Within EAM (force field), Au3Cu4 (Imm2) (-1% biaxial strain in the (001) plane) (remark: doubtful: it relaxed to a cell whose proportions differ from the given one's by over 8%) is found to have a strain energy Es of 1.580 meV atom⁻¹ and an average in-plane normal stress (+ tensile, − compressive) of -1.822 GPa.